Cu2Al2SeS3 (space group C2), +2% uniaxial strain along [010] by r2SCAN+D3(BJ) → strain energy per atom 1.493 meV/atom, axial stress under uniaxial loading (tensile positive) 1.299 GPa
ordered GaSe0.75S0.25 (space group Cm, monoclinic) by r2SCAN+D3(BJ) → E_f -0.72 eV per atom
MgScNi4 (space group F-43m) by HSE → average volume per atom 13.1 Å³ per atom
HgGa4P4Se (space group R3m, rhombohedral) by HSE → theoretical minimum direct band gap 1.636 eV